HSE06 predicts that C on Si's site near the interface of SiO2 on the polar faces of 4H-SiC (model 3) (4.1 Å into the amorphous SiO2 from interface 1, the Si face, (0001), of 4H-SiC against SiO2, at a site bonded to 4 O) (remark: one site in one model; this method missed its lab check) has an isotropic O-17 hyperfine coupling of the atom with the most spin (charge state +1) of -38.1 MHz.